Computed values

[DFT (PBEsol)] orthorhombic GaAlNP (Pmm2), neutral P antisite on the N site (P_N), 32-atom cell (remark: doubtful): density of states within about 0.4 eV of the Fermi level = 0.035 states/eV per atom
[PBE+D3(BJ)] rhombohedral InBP2 (R3m), (11-20)-oriented surface, 3.6 Å film: theoretical smallest direct gap = 1.228 eV